{"formula": "O diffusion along the Σ3 (112)[1-10] symmetric tilt grain boundary in bcc Ta", "xc": "GGA-PBEsol", "remark": "the same calculation in r2SCAN missed its lab check", "Q along [1-10] (formation + migration) [eV]": 1.48, "Q along [11-1] (formation + migration) [eV]": 1.46, "activation energy in the easiest direction minus the bulk value [eV]": 0.43, "activation energy of the triple product sδD_gb minus that of bulk diffusion (easiest direction) [eV]": 0.07}
{"formula": "bilayer of ZrSSe (S-Zr-Se from the bottom) in AbC CaB stacking", "case": "stacking sequence read from the bottom up, capital letters denote anions", "xc": "LDA", "remark": "not checked against measurements", "total energy relative to the AbC AbC-stacked bilayer [meV per unit cell]": 79.83, "vertical separation between the closest atomic planes of neighboring layers [Å]": 3.384, "electrostatic potential difference (vacuum above minus vacuum below) [mV]": -179.4}
{"formula": "initially bare α-Al2O3(1-102), after replacing 0.8 O per nm² by S", "case": "reaction O(surface) + 1/2 S2(g) → S(surface) + 1/2 O2(g), surface unit cell of 1.22 nm²", "xc": "r²SCAN+rVV10", "remark": "not checked against measurements", "average reaction energy from zero to this coverage [eV]": 2.30}
{"formula": "bare rutile TiO2(110)", "case": "ordered monolayer of the thiol C12H10S (R-SH → RS* + H*, R = biphenyl-4-yl, H* on a surface anion)", "xc": "r²SCAN+rVV10 on rev-vdW-DF2 geometries", "remark": "this kind of calculation missed its lab check; sensitive to the slab's thickness; at one density or more, not every molecule is bonded to the surface; at one density or more, protons moved, so the layer isn't quite the equation's product", "molecular areal density of lowest energy per molecule (candidates 2.61, 3.49 and 5.23) [molecules/nm²]": 2.61}
{"formula": "normal Si-O bond in the near-interface region of SiO2 on the polar faces of 4H-SiC (interface model 4)", "case": "1.4 Å into the amorphous SiO2 from interface 1, the Si face, (0001), of 4H-SiC against SiO2, total charge 0, reaction: Si-O + H2O → Si-OH + H-O", "xc": "HISS + transition-state theory with a kT/h prefactor", "remark": "one path at one site in one model; not checked against measurements", "log10 of the ZPE-corrected forward rate constant in s⁻¹ at 125 °C": -5.7, "log10 of the ZPE-corrected forward rate constant in s⁻¹ at 400 °C": 2.1, "common logarithm of the zero-point-corrected back-reaction rate in s⁻¹ at 125 °C": 5.2, "common logarithm of the zero-point-corrected back-reaction rate in s⁻¹ at 400 °C": 8.6}
{"formula": "single Ti adatom at a triangular-microfacet step edge (B step) on the (0001) face of Os", "xc": "transition-state theory on r²SCAN+rVV10", "remark": "this method missed its lab check on barriers", "terrace site-to-site jump frequency per path at 25 °C [s⁻¹]": 140000, "terrace site-to-site jump frequency per path at 100 °C [s⁻¹]": 4.3e+06, "terrace site-to-site jump frequency per path at 250 °C [s⁻¹]": 2.1e+08, "terrace site-to-site jump frequency per path at 400 °C [s⁻¹]": 1.9e+09}
{"formula": "P6₃mc phase of ZnO with 1.39% of its zinc atoms replaced by niobium (5.9×10²⁰ cm⁻³)", "case": "supercell with periodic neutral dopants, lattice constants from r2SCAN for the undoped host, m site, no spin-orbit", "xc": "TASK on r²SCAN geometries", "remark": "not checked against measurements; another form is close in energy, and other methods may prefer it", "average energy above E_V of the second-lowest majority-spin Nb d-derived level in the CB [eV]": 3.16, "second-lowest majority-spin Nb d resonant band minimum in the conduction band relative to the VBM [eV]": 3.15, "top of the second-lowest majority-spin Nb d level in the conduction band above the valence band edge [eV]": 3.17, "occupied fraction of the second-lowest majority-spin Nb d-like level in the CB [%]": 29, "fraction on the niobium atom of the second-lowest majority-spin Nb d level in the conduction band [%]": 76}
{"formula": "Si(110), each top Si atom capped by one H, after adsorption of 1.6 HF nm⁻²", "case": "removal of one surface atom as SiF2(g), surface unit cell of 1.25 nm²", "xc": "RPBE//r²SCAN+rVV10", "remark": "not checked against measurements; a rebuilt layer, which a real surface needn't reach; an upper bound", "E_removal (easiest site found, any ligands from the surface) [eV]": 1.08}